## Zr6SnTe (Pm-3)
r2SCAN results
colour parameter L*: 80
CIELAB red-green coordinate a*: 0.00
colour coordinate b*: 8
C*_ab: 8

## Cu3GeSe3S (Cm)
r2SCAN results
colour parameter L*: 55
CIELAB red-green coordinate a*: 5
colour coordinate b*: 0.00
C*_ab: 5

## monoclinic TaW₂ (C2/m, No. 12)
r2SCAN results
colour parameter L*: 78
CIELAB red-green coordinate a*: 2
colour coordinate b*: 2
C*_ab: 3

## tetragonal Ge₂Ni₂Zr (P4/nmm, No. 129)
r2SCAN results
colour parameter L*: 76
CIELAB red-green coordinate a*: 4
colour coordinate b*: -1
C*_ab: 4

## Li2Pd5Sn (I4/mmm)
r2SCAN results
colour parameter L*: 79
CIELAB red-green coordinate a*: 1
colour coordinate b*: 2
C*_ab: 2

## orthorhombic Al₂Au₂Cu (Pmmn, No. 59)
r2SCAN results
colour parameter L*: 83
CIELAB red-green coordinate a*: 6
colour coordinate b*: 18
C*_ab: 19

## orthorhombic AgIn₅Zr₆ (Cmmm, No. 65)
r2SCAN results
colour parameter L*: 73
CIELAB red-green coordinate a*: 1
colour coordinate b*: 0.00
C*_ab: 1

## monoclinic Ag₈CaZn₂ (C2/m, No. 12)
r2SCAN results
colour parameter L*: 90
CIELAB red-green coordinate a*: -1
colour coordinate b*: 1
C*_ab: 1

## cubic Ca₂FSr (Fd-3m, No. 227)
r²SCAN+rVV10 results
colour parameter L*: 80
CIELAB red-green coordinate a*: -3
colour coordinate b*: 11
C*_ab: 11

## monoclinic Al₃Sc₂Si₂ (C2/m, No. 12)
r2SCAN results
colour parameter L*: 79
CIELAB red-green coordinate a*: 1
colour coordinate b*: -1
C*_ab: 2

## hexagonal H₆Ni₂Pa (P6/mmm, No. 191)
r2SCAN results
colour parameter L*: 70
CIELAB red-green coordinate a*: -3
colour coordinate b*: 1
C*_ab: 3

## hexagonal CuMg₇ (P-6m2, No. 187)
r2SCAN results
colour parameter L*: 96
CIELAB red-green coordinate a*: 0.00
colour coordinate b*: 0.00
C*_ab: 0.00

## monoclinic InLa₆Se₅ (C2/m, No. 12)
r²SCAN+rVV10 results
colour parameter L*: 63
CIELAB red-green coordinate a*: -6
colour coordinate b*: 13
C*_ab: 15

## Rh2VAl (I4/mmm)
r2SCAN results
colour parameter L*: 80
CIELAB red-green coordinate a*: -2
colour coordinate b*: 1
C*_ab: 2

## β-gold monoselenide
r2SCAN results
colour parameter L*: 66
CIELAB red-green coordinate a*: 0.00
colour coordinate b*: 2
C*_ab: 2

## La2Zn4In3Al (P-4m2)
r2SCAN results
colour parameter L*: 80
CIELAB red-green coordinate a*: 2
colour coordinate b*: 0.00
C*_ab: 2

## rhombohedral Hf₂Rh₃Sc₂ (R-3m, No. 166)
r2SCAN results
colour parameter L*: 75
CIELAB red-green coordinate a*: -3
colour coordinate b*: 13
C*_ab: 14

## tetragonal Ag₄Al₃MgSr₂ (P-4m2, No. 115)
r2SCAN results
colour parameter L*: 88
CIELAB red-green coordinate a*: 1
colour coordinate b*: 5
C*_ab: 6

## tetragonal Al₆LaNi (P4/mmm, No. 123)
r2SCAN results
colour parameter L*: 80
CIELAB red-green coordinate a*: 1
colour coordinate b*: -2
C*_ab: 2

## La4SeBr5 (C2/m)
r²SCAN+rVV10 results
colour parameter L*: 60
CIELAB red-green coordinate a*: 9
colour coordinate b*: 8
C*_ab: 12

## tetragonal Al₅IrZr (P4/mmm, No. 123)
r2SCAN results
colour parameter L*: 75
CIELAB red-green coordinate a*: 2
colour coordinate b*: 1
C*_ab: 3

## tetragonal BaGe₂Pd₂ (P4/nmm, No. 129)
r2SCAN results
colour parameter L*: 83
CIELAB red-green coordinate a*: -6
colour coordinate b*: 21
C*_ab: 22

## tetragonal AlGa₅Zn (P4/mmm, No. 123)
r2SCAN results
colour parameter L*: 96
CIELAB red-green coordinate a*: 0.00
colour coordinate b*: 0.00
C*_ab: 0.00

## cubic AsLa₄S₃ (Pm-3m, No. 221)
r²SCAN+rVV10 results
colour parameter L*: 45
CIELAB red-green coordinate a*: -3
colour coordinate b*: -11
C*_ab: 12

## tetragonal Al₂PdPt₄Y (I4/mmm, No. 139)
r2SCAN results
colour parameter L*: 78
CIELAB red-green coordinate a*: 2
colour coordinate b*: 1
C*_ab: 2

## Nb5Ga3 (I4/mcm)
r2SCAN results
colour parameter L*: 78
CIELAB red-green coordinate a*: -1
colour coordinate b*: -1
C*_ab: 1

## LiPdIn2 (Fm-3m)
r2SCAN results
colour parameter L*: 81
CIELAB red-green coordinate a*: 0.00
colour coordinate b*: -8
C*_ab: 8

## tetragonal Fe₄RhZr₅ (P4/mmm, No. 123)
r2SCAN results
colour parameter L*: 76
CIELAB red-green coordinate a*: 1
colour coordinate b*: 1
C*_ab: 2

## tetragonal O₄Pd₂Y (I4₁/a, No. 88)
r2SCAN results
colour parameter L*: 51
CIELAB red-green coordinate a*: -3
colour coordinate b*: -15
C*_ab: 15

## Mg2Zn (I4/mcm)
r2SCAN results
colour parameter L*: 94
CIELAB red-green coordinate a*: -1
colour coordinate b*: 1
C*_ab: 1

## tetragonal AuCa₂Ga₄Ir₃ (P-4m2, No. 115)
r2SCAN results
colour parameter L*: 82
CIELAB red-green coordinate a*: 0.00
colour coordinate b*: 6
C*_ab: 6

## TiVMn2 (P4/mmm)
r2SCAN results
colour parameter L*: 74
CIELAB red-green coordinate a*: 2
colour coordinate b*: -1
C*_ab: 2